Compound & Space group & System & Method & Remark & Charge-state +1 formation energy (EF at the VB maximum) [eV] \\
\hline
rhombohedral BaMg(CO3)2 & R-3, No. 148 & Al_{Mg} center, in the growth that favours it most & r²SCAN with HSE06 band edges & further charges may be stable & -2.63 \\